DFT results

Within PBE, the (110) surface of Ba2YTaO6 [Fm-3m] (8.9 Å film) is found to have an electron affinity of 3.10 eV.